DFT results

Q: What does r2SCAN give for an O vacancy near the interface of monoclinic HfO2(001) on amorphous SiO2 (2.5 Å into the monoclinic HfO2 from interface 1) (remark: one site in one model; a metastable level in HSE06; the same calculation in HSE06 missed its lab check)?
A: The (+2/+1) charge transition level above the VBM of monoclinic HfO2 is 2.81 eV and the (+1/0) charge transition level above the VBM of monoclinic HfO2 is 2.75 eV.

Task: estimate the r²SCAN+rVV10 result for a single Au adatom on Al(111) under 3% of biaxial tension.
Answer: energy change on exchange with a surface atom 0.001 eV

Task: estimate the r²SCAN+rVV10 result for a surface Hf atom (bonded to 6 O, and to Cl of the adsorbate; 1.6 Å below the adsorbate-free surface's top heavy atom; one of 2 alike) beside intact adsorbed NbCl5 on hydroxylated monoclinic HfO2(-111), with 2.3 terminal OH and 2.3 bridging OH per nm² (coverage 0.76 per nm²) (remark: a bond of the surface opens).
Answer: shortest Hf–O bond length 2.05 Å, max. Hf-O bond distance 2.29 Å and interatomic distance of the Hf-Cl bond (substrate to adsorbate) 2.61 Å

Task: estimate the harmonic transition-state theory on r²SCAN+rVV10//rev-vdW-DF2 result for the reaction Ni(Me-amd)* → Ni(CH3NC(CH3)NCH2)* + H* on Ni/Si-terminated NiSi(010) (axes b < a < c) (Me-amd: N,N'-dimethylacetamidinate) (remark: the same calculation in rev-vdW-DF2 missed its lab check on barriers).
Answer: log₁₀ of the forward rate constant k_f (s⁻¹) at 200 °C 0.6, log₁₀ of the forward rate constant k_f (s⁻¹) at 300 °C 2.7, log₁₀ of the forward rate constant k_f (s⁻¹) at 400 °C 4.2 and common logarithm of the rate constant of the back reaction in s⁻¹ per site, at 300 °C and unit coverages -4.2

Q: What does DD-r²SCAN give for Ga on Ge's site next to interstitial Li in diamond-cubic Ge (Fd-3m) (in its lowest form at each charge)?
A: The V_rel (q = 0) is 7.5 Å3, the strain derivative of the formation energy in charge state 0 under tensile biaxial strain in the (001) plane is -45 meV/%, the lowest slope of formation energy vs. tensile strain among defect orientations, uniaxial stress along [110], charge 0 is -24 meV/% and the strain derivative of the defect formation energy for uniaxial stress along [110] (tensile strain positive), charge state 0, maximum over defect orientations is -20 meV/%.

Q: What does r²SCAN+rVV10 give for SiH2(NHtBu)2 adsorbed on bare GaAs(110) (coverage 0.55 per nm², intact)?
A: The adsorbate net charge from Bader analysis is 0.05 e and the change in vacuum level on adsorption is -0.77 eV.

Task: estimate the PBEsol ΔSCF on r²SCAN+rVV10 geometries result for a surface Co atom (bonded to 9 Co, and to O of the adsorbate; 0.3 Å above the adsorbate-free surface's top heavy atom) beside intact adsorbed N2O on clean (0001) surface of cobalt (coverage 1.19 per nm²) (remark: its calibration, in a metal, may not carry over; at best metastable, as a reacted form is lower; about the mean of a spin-split line).
Answer: binding energy of the Co 2p3/2 photoemission line (zero at the Fermi level, calibrated using one measured line) 778.28 eV

Task: estimate the HISS result for a single O vacancy near where noncrystalline Al2O3 meets the (001) face of SnO (0.8 Å into the amorphous Al2O3 from interface 2, at a site bonded to 2 Al, Fermi level at the VBM of SnO, against O2 molecules) (remark: one site in one model; includes a wider rearrangement of the stack; not converged with the cell's size; a lower structure may be missing; not checked against measurements).
Answer: formation energy of the +2 charge state 5.93 eV

Q: What does rev-vdW-DF2 give for the band of the C-C stretch of CH bonded to two C and Pt (mixed with the bend of CH bonded to two C and Pt; bend of CH bonded to two C, Ir and Pt; the highest in wavenumber of 3 such; one mode per cell) at the reacting site after the step Pt(MeCp)Me3 → C9H15Pt* + H* (Pt(MeCp)Me3 dissociates at a C-H bond of the ring's methyl) on bare Ir(111) (1.0 nm² cell) (remark: not checked against measurements; the product may have lower forms)?
A: The integrated IR absorption intensity per cell, polarised along the surface normal is 0.4 km/mol.

Task: estimate the DD-r²SCAN result for the point defect Os_{Ti} in tetragonal strontium titanate (I4/mcm) (net spin 0 μB at charge +4 and 1 μB at charge +3) (remark: depends on the cell's size; may include a distortion of the host itself; such values missed their lab check).
Answer: vertical emission energy for radiative capture of an electron by the defect in charge state +4 2.13 eV, vertical photoionisation energy for electron release from charge state +3 3.67 eV, vertical PL energy, valence band hole captured by the defect at q = +3 0.08 eV and vertical photoionisation energy for hole release from charge state +4 1.62 eV

Q: What does r2SCAN give for the (10-14) surface of Al2O3 (R-3c) (corundum-type structure, 17.8 Å slab, relaxed in the 1×1 cell, a cut that shares one atomic plane's atoms between the two sides, with O outermost on both sides, for the Al atom 0.94 Å below the outermost atom)?
A: The z − z_bulk (z along the outward surface normal) is 0.10 Å, the lateral displacement relative to the bulk-terminated position is 0.12 Å, the Bader charge is 2.50 e and the minimum Al-O distance is 1.726 Å.

Task: estimate the optB88-vdW//rev-vdW-DF2 result for hfac ligand stripping from aluminum in Al(hfac)* on Cu(111), with Al and hfac both remaining adsorbed (hfac: hexafluoroacetylacetonate) (remark: the same calculation in rev-vdW-DF2 missed its lab check; the top lies below the separated reactants or products).
Answer: energy barrier for the surface reaction from the adsorbed initial state 1.99 eV